DFT results

Formula	Symmetry	Method	Energy per atom referenced to the I41/amd structure [meV per atom]
scheelite-type YVO4	I41/a	PET-OMat-S (machine-learned potential)	37.33